Simulation summary

Compound & Symmetry & Functional & Result \\
\hline
tetragonal HfNi$_{5}$Ge & P4/mmm & r2SCAN & Hf 5d orbital occupancy per atom 3.2; Hf 5d-band center vs. E$_{F}$ (occupied states) -3.46 eV; Ni 3d orbital occupancy per atom 8.9; Ni 3d-band center vs. E$_{F}$ (occupied states) -2.39 eV; Ge 4s orbital occupancy per atom 1.5; Ge 4s-band center vs. E$_{F}$ (occupied states) -10.10 eV \\
Mg2ZrCu9 & R-3m & r2SCAN & Zr 4d orbital occupancy per atom 3.2; Zr 4d-band center vs. E$_{F}$ (occupied states) -2.34 eV; Cu 3d orbital occupancy per atom 9.8; Cu 3d-band center vs. E$_{F}$ (occupied states) -3.25 eV \\
C6H9ClINO & P21/c & r2SCAN+rVV10 & C 2p orbital occupancy per atom 2.8; centre of gravity of the occupied C 2p states with respect to the top of the valence band -4.63 eV; H 1s orbital occupancy per atom 0.5; centre of gravity of the occupied H 1s states with respect to the top of the valence band -6.54 eV; O 2p orbital occupancy per atom 5.0; centre of gravity of the occupied O 2p states with respect to the top of the valence band -4.38 eV \\
monoclinic Y$_{2}$ZnGe$_{2}$ & C2/m & r2SCAN & Y 4d orbital occupancy per atom 2.2; Y 4d-band center vs. E$_{F}$ (occupied states) -2.32 eV; Zn 3d orbital occupancy per atom 9.9; Zn 3d-band center vs. E$_{F}$ (occupied states) -7.80 eV; Ge 4s orbital occupancy per atom 1.4; Ge 4s-band center vs. E$_{F}$ (occupied states) -8.91 eV \\
rhombohedral Ba$_{2}$Mg$_{6}$AgAl & R$\bar{3}$m & r2SCAN & Ba 5p orbital occupancy per atom 6.0; Ba 5p-band center vs. E$_{F}$ (occupied states) -14.41 eV; Ag 4d orbital occupancy per atom 9.9; Ag 4d-band center vs. E$_{F}$ (occupied states) -5.59 eV; Al 3p orbital occupancy per atom 3.9; Al 3p-band center vs. E$_{F}$ (occupied states) -1.83 eV \\
monoclinic ReGe$_{2}$ & C2/m & r2SCAN & Re 5d orbital occupancy per atom 6.1; Re 5d-band center vs. E$_{F}$ (occupied states) -2.57 eV; Ge 4s orbital occupancy per atom 1.4; Ge 4s-band center vs. E$_{F}$ (occupied states) -8.52 eV; Ge 4p orbital occupancy per atom 2.6; Ge 4p-band center vs. E$_{F}$ (occupied states) -3.65 eV \\
Zr3Ni6Si5 & Pmmn & r2SCAN & Zr 4d orbital occupancy per atom 3.2; Zr 4d-band center vs. E$_{F}$ (occupied states) -2.87 eV; Ni 3d orbital occupancy per atom 8.9; Ni 3d-band center vs. E$_{F}$ (occupied states) -2.43 eV; Si 3p orbital occupancy per atom 3.1; Si 3p-band center vs. E$_{F}$ (occupied states) -3.97 eV \\
tetragonal Ba$_{2}$NiPt$_{4}$Sn$_{3}$ & P$\bar{4}$m2 & r2SCAN & Ba 5p orbital occupancy per atom 6.0; Ba 5p-band center vs. E$_{F}$ (occupied states) -13.33 eV; Ni 3d orbital occupancy per atom 8.8; Ni 3d-band center vs. E$_{F}$ (occupied states) -1.81 eV; Pt 5d orbital occupancy per atom 9.2; Pt 5d-band center vs. E$_{F}$ (occupied states) -3.20 eV \\
NaMn5Cl12 & C2/m & r2SCAN+U+rVV10 & Mn 3d orbital occupancy per atom 5.2; centre of gravity of the occupied Mn 3d states with respect to the top of the valence band -3.16 eV; Cl 3p orbital occupancy per atom 5.6; centre of gravity of the occupied Cl 3p states with respect to the top of the valence band -2.62 eV \\
Tl2ZrW3O12 & R-3m & r2SCAN & Tl 6s orbital occupancy per atom 1.9; centre of gravity of the occupied Tl 6s states with respect to the top of the valence band -2.68 eV; Tl 6p orbital occupancy per atom 0.4; centre of gravity of the occupied Tl 6p states with respect to the top of the valence band -2.26 eV; Zr 4d orbital occupancy per atom 1.7; centre of gravity of the occupied Zr 4d states with respect to the top of the valence band -2.78 eV \\
hexagonal Zr$_{6}$Sb$_{2}$P & P$\bar{6}$2m & r2SCAN & P 3p orbital occupancy per atom 3.6; P 3p-band center vs. E$_{F}$ (occupied states) -4.52 eV \\
HgAs2 & P21/c & r2SCAN+rVV10 & Hg 5d orbital occupancy per atom 9.9; centre of gravity of the occupied Hg 5d states with respect to the top of the valence band -7.24 eV; As 4s orbital occupancy per atom 1.8; centre of gravity of the occupied As 4s states with respect to the top of the valence band -10.96 eV; As 4p orbital occupancy per atom 3.6; centre of gravity of the occupied As 4p states with respect to the top of the valence band -3.36 eV \\
orthorhombic ordered IrGe$_{0.5}$Si$_{0.5}$ & Pmn2$_{1}$ & r2SCAN & Si 3p orbital occupancy per atom 2.6; Si 3p-band center vs. E$_{F}$ (occupied states) -4.45 eV \\
orthorhombic Ti$_{3}$O$_{3}$N$_{2}$ & Cmcm & r2SCAN & Ti 3d orbital occupancy per atom 2.0; centre of gravity of the occupied Ti 3d states with respect to the top of the valence band -3.53 eV; O 2p orbital occupancy per atom 4.9; centre of gravity of the occupied O 2p states with respect to the top of the valence band -3.58 eV; N 2p orbital occupancy per atom 4.1; centre of gravity of the occupied N 2p states with respect to the top of the valence band -2.30 eV \\
ZrNi6Al6 & Immm & r2SCAN & Zr 4d orbital occupancy per atom 3.3; Zr 4d-band center vs. E$_{F}$ (occupied states) -2.47 eV; Ni 3d orbital occupancy per atom 8.9; Ni 3d-band center vs. E$_{F}$ (occupied states) -2.28 eV; Al 3p orbital occupancy per atom 2.3; Al 3p-band center vs. E$_{F}$ (occupied states) -3.90 eV \\
tetragonal Sc$_{2}$FePt$_{3}$Si$_{4}$ & P$\bar{4}$m2 & r2SCAN & Sc 3d orbital occupancy per atom 1.8; Sc 3d-band center vs. E$_{F}$ (occupied states) -2.26 eV; Fe 3d orbital occupancy per atom 6.8; Fe 3d-band center vs. E$_{F}$ (occupied states) -2.42 eV; Pt 5d orbital occupancy per atom 8.9; Pt 5d-band center vs. E$_{F}$ (occupied states) -4.85 eV \\
Ba2Au4Ga3Ge & P-4m2 & r2SCAN & Ga 4p orbital occupancy per atom 2.4; Ga 4p-band center vs. E$_{F}$ (occupied states) -2.95 eV; Ge 4s orbital occupancy per atom 1.7; Ge 4s-band center vs. E$_{F}$ (occupied states) -8.24 eV; Ge 4p orbital occupancy per atom 3.1; Ge 4p-band center vs. E$_{F}$ (occupied states) -2.86 eV \\
orthorhombic Hf$_{3}$TaN$_{2}$ & Cmcm & r2SCAN & Hf 5d orbital occupancy per atom 2.8; Hf 5d-band center vs. E$_{F}$ (occupied states) -2.72 eV; Ta 5d orbital occupancy per atom 3.7; Ta 5d-band center vs. E$_{F}$ (occupied states) -2.71 eV; N 2p orbital occupancy per atom 4.0; N 2p-band center vs. E$_{F}$ (occupied states) -5.81 eV \\
trigonal LiBaPd$_{2}$Ge$_{2}$ & P$\bar{3}$m1 & r2SCAN & Ge 4p orbital occupancy per atom 3.2; Ge 4p-band center vs. E$_{F}$ (occupied states) -2.69 eV \\
Ca3InN3 & Cmcm & r2SCAN & In 5s orbital occupancy per atom 1.0; centre of gravity of the occupied In 5s states with respect to the top of the valence band -6.08 eV; In 5p orbital occupancy per atom 1.3; centre of gravity of the occupied In 5p states with respect to the top of the valence band -2.41 eV; N 2p orbital occupancy per atom 4.6; centre of gravity of the occupied N 2p states with respect to the top of the valence band -1.48 eV \\
monoclinic La$_{6}$Ni$_{3}$Zn & P2$_{1}$/m & r2SCAN & Zn 3d orbital occupancy per atom 9.9; Zn 3d-band center vs. E$_{F}$ (occupied states) -7.32 eV \\
tetragonal Rb$_{2}$TlMn$_{2}$F$_{7}$ & I4/mmm & r2SCAN+U & Mn 3d orbital occupancy per atom 5.2; centre of gravity of the occupied Mn 3d states with respect to the top of the valence band -1.61 eV; F 2p orbital occupancy per atom 5.7; centre of gravity of the occupied F 2p states with respect to the top of the valence band -3.88 eV \\
C14H13BrClN3O3 & P-1 & r2SCAN+rVV10 & N 2p orbital occupancy per atom 3.4; centre of gravity of the occupied N 2p states with respect to the top of the valence band -4.91 eV; Br 4p orbital occupancy per atom 5.0; centre of gravity of the occupied Br 4p states with respect to the top of the valence band -2.51 eV; Cl 3p orbital occupancy per atom 5.1; centre of gravity of the occupied Cl 3p states with respect to the top of the valence band -3.29 eV \\
tetragonal CaRhPdGe$_{2}$ & I$\bar{4}$m2 & r2SCAN & Ge 4p orbital occupancy per atom 3.1; Ge 4p-band center vs. E$_{F}$ (occupied states) -3.61 eV \\
RuRhZnSb & F-43m & r2SCAN & Sb 5s orbital occupancy per atom 1.5; Sb 5s-band center vs. E$_{F}$ (occupied states) -11.34 eV; Sb 5p orbital occupancy per atom 3.3; Sb 5p-band center vs. E$_{F}$ (occupied states) -5.60 eV \\
CsAm(SO4)2 & P-3 & r2SCAN & Cs 5p orbital occupancy per atom 6.0; centre of gravity of the occupied Cs 5p states with respect to the top of the valence band -7.17 eV; Am 6d orbital occupancy per atom 1.1; centre of gravity of the occupied Am 6d states with respect to the top of the valence band -5.85 eV; Am 5f orbital occupancy per atom 6.2; centre of gravity of the occupied Am 5f states with respect to the top of the valence band -0.51 eV \\
matlockite lead chlorofluoride & - & r2SCAN & Pb 6s orbital occupancy per atom 1.9; centre of gravity of the occupied Pb 6s states with respect to the top of the valence band -5.15 eV; Pb 6p orbital occupancy per atom 0.8; centre of gravity of the occupied Pb 6p states with respect to the top of the valence band -2.92 eV; Cl 3p orbital occupancy per atom 5.5; centre of gravity of the occupied Cl 3p states with respect to the top of the valence band -1.20 eV \\
monoclinic La$_{6}$Rh$_{3}$Zn & P2$_{1}$/m & r2SCAN & La 5d orbital occupancy per atom 2.1; La 5d-band center vs. E$_{F}$ (occupied states) -1.84 eV; La 4f orbital occupancy per atom 0.2; La 4f-band center vs. E$_{F}$ (occupied states) -2.05 eV; Rh 4d orbital occupancy per atom 8.3; Rh 4d-band center vs. E$_{F}$ (occupied states) -2.74 eV \\
monoclinic CrPO$_{4}$·H$_{2}$O & C2/c & r2SCAN+U & O 2p orbital occupancy per atom 5.0; centre of gravity of the occupied O 2p states with respect to the top of the valence band -4.23 eV \\
tetragonal Nb$_{5}$AlP$_{2}$ & I4/mcm & r2SCAN & Nb 4d orbital occupancy per atom 4.3; Nb 4d-band center vs. E$_{F}$ (occupied states) -2.71 eV; Al 3p orbital occupancy per atom 2.3; Al 3p-band center vs. E$_{F}$ (occupied states) -2.59 eV; P 3p orbital occupancy per atom 3.4; P 3p-band center vs. E$_{F}$ (occupied states) -5.30 eV \\
NiRu2Ga3 & P4/mmm & r2SCAN & Ni 3d orbital occupancy per atom 8.9; Ni 3d-band center vs. E$_{F}$ (occupied states) -2.02 eV; Ru 4d orbital occupancy per atom 7.5; Ru 4d-band center vs. E$_{F}$ (occupied states) -2.13 eV; Ga 4s orbital occupancy per atom 1.0; Ga 4s-band center vs. E$_{F}$ (occupied states) -7.60 eV \\
cubic Dy$_{4}$Rh$_{7}$Ge$_{6}$ & Im$\bar{3}$m & r2SCAN & Dy 5d orbital occupancy per atom 2.1; Dy 5d-band center vs. E$_{F}$ (occupied states) -3.09 eV; Rh 4d orbital occupancy per atom 8.3; Rh 4d-band center vs. E$_{F}$ (occupied states) -2.69 eV; Ge 4s orbital occupancy per atom 1.3; Ge 4s-band center vs. E$_{F}$ (occupied states) -9.11 eV \\